compound & space group & functional & result \\
\hline
La2AuGaAl6 & P4mm & r²SCAN & interband contribution to ε2 at 0.5 eV 95; interband contribution to ε2 at 0.75 eV 57; interband contribution to ε2 at 1 eV 51; interband contribution to ε2 at 1.25 eV 39; interband contribution to ε2 at 1.5 eV 32; interband contribution to ε2 at 2 eV 26 \\
La2AuSn3 & Fmmm & r²SCAN & interband contribution to ε2 at 0.5 eV 43; interband contribution to ε2 at 0.75 eV 25; interband contribution to ε2 at 1 eV 31; interband contribution to ε2 at 1.25 eV 31; interband contribution to ε2 at 1.5 eV 29; interband contribution to ε2 at 2 eV 17 \\
Ti2VIn & P4/mmm & r²SCAN & interband contribution to ε2 at 0.5 eV 38; interband contribution to ε2 at 0.75 eV 32; interband contribution to ε2 at 1 eV 30; interband contribution to ε2 at 1.25 eV 25; interband contribution to ε2 at 1.5 eV 20; interband contribution to ε2 at 2 eV 20 \\
Rh2MoIn & P4/mmm & r²SCAN & interband contribution to ε2 at 0.5 eV 36; interband contribution to ε2 at 0.75 eV 40; interband contribution to ε2 at 1 eV 43; interband contribution to ε2 at 1.25 eV 45; interband contribution to ε2 at 1.5 eV 41; interband contribution to ε2 at 2 eV 30 \\
TiOsSi & Ima2 & r²SCAN & interband contribution to ε2 at 0.5 eV 35; interband contribution to ε2 at 0.75 eV 32; interband contribution to ε2 at 1 eV 26; interband contribution to ε2 at 1.25 eV 22; interband contribution to ε2 at 1.5 eV 22; interband contribution to ε2 at 2 eV 27 \\
Y5Al3C4 & P4/mbm & r²SCAN & interband contribution to ε2 at 3 eV 9.5; interband contribution to ε2 at 5 eV 8.1 \\
Nb2RuAl3 & P6_3/mmc & r²SCAN & interband contribution to ε2 at 3 eV 19; interband contribution to ε2 at 5 eV 7.9 \\
AuIn3Ga3Ge2 & P-62m & r²SCAN & interband contribution to ε2 at 0.5 eV 188; interband contribution to ε2 at 0.75 eV 113; interband contribution to ε2 at 1 eV 79; interband contribution to ε2 at 1.25 eV 76; interband contribution to ε2 at 1.5 eV 58; interband contribution to ε2 at 2 eV 33 \\
Ca3Ni4Ge2 & C2/m & r²SCAN & interband contribution to ε2 at 3 eV 8.1; interband contribution to ε2 at 5 eV 5.1 \\
TaNi5Zn4 & P4/mmm & r²SCAN & interband contribution to ε2 at 0.5 eV 84; interband contribution to ε2 at 0.75 eV 48; interband contribution to ε2 at 1 eV 33; interband contribution to ε2 at 1.25 eV 24; interband contribution to ε2 at 1.5 eV 22; interband contribution to ε2 at 2 eV 16 \\
Dy3Se4 & I-43d & r²SCAN & interband contribution to ε2 at 3 eV 2.4; interband contribution to ε2 at 5 eV 11 \\
Ta2IrB2 & Immm & r²SCAN & interband contribution to ε2 at 0.5 eV 55; interband contribution to ε2 at 0.75 eV 51; interband contribution to ε2 at 1 eV 40; interband contribution to ε2 at 1.25 eV 36; interband contribution to ε2 at 1.5 eV 31; interband contribution to ε2 at 2 eV 23 \\